Computed values

- SrLa2YSe4 (space group P2/m): r2SCAN+rVV10 unscreened free-carrier plasma energy ħω_p 4.20 eV, minimum unscreened ħω_p over polarizations 4.04 eV, energy of the lowest plasmon mode 11.43 eV, plasmonic quality factor −ε_1/ε_2 at 633 nm 0.19, solar absorptivity of the opaque material 48 %, luminous transmittance T_lum for a 10 nm thin film 76 %
- Y2RuIrIn (space group Imm2): r²SCAN Bader partial charge averaged over Y sites 1.65 e, Bader partial charge averaged over Ru sites -1.36 e, Bader partial charge averaged over Ir sites -1.82 e, Bader partial charge averaged over In sites -0.13 e
- Rb3Tb2HoTe6 (space group C2/m): r2SCAN+rVV10 ΔH_f -1.65 eV per atom
- SrRhF5 (space group C2/c): r²SCAN hole effective mass along the c axis 3.0 mₑ, hole effective mass along a* 29 mₑ, hole mass along the b-axis 40 mₑ
- Cu4AgAl3 (space group Pmma): r²SCAN elastic tensor component C11 249 GPa, elastic tensor component C12 97.1 GPa, elastic tensor component C13 81.8 GPa, elastic tensor component C22 187 GPa, elastic tensor component C23 119 GPa, elastic tensor component C33 187 GPa
- trigonal Ga₄O₉V₂ (space group P3̄c1): r2SCAN+U electron effective mass m* 2.90 mₑ
- monoclinic C₁₈H₁₄ClF₃O₂ (space group P2₁): HSE theoretical smallest direct gap 4.55 eV, theoretical E_g^SOC 4.55 eV
- rhombohedral GaRh₄Sc₂Sn (space group R3̄m): r²SCAN crystal density 9.17 g/cm³
- Co2CuAl3 (space group P4/mmm): r²SCAN Co 3d PDOS at E_F (states/eV/Co atom) 0.37, Cu 3d PDOS at E_F (states/eV/Cu atom) 0.058, Al 3p PDOS at E_F (states/eV/Al atom) 0.14
- rhombohedral As₂GeSe₄ (space group R3̄m): r2SCAN+rVV10 magnitude of C_Q(As) 6.79 MHz, highest As NQR frequency 3.39 MHz
- rhombohedral Fe₈Mg₃Zr (space group R3m): r²SCAN nearest-neighbour Fe–Fe distance 2.47 Å, first-neighbor distance r(Mg–Fe) 2.88 Å, first-neighbor distance r(Zr–Fe) 2.91 Å
- rhombohedral BaC₂O₆Rb₂ (space group R3̄m): r²SCAN electron effective mass m* 0.74 mₑ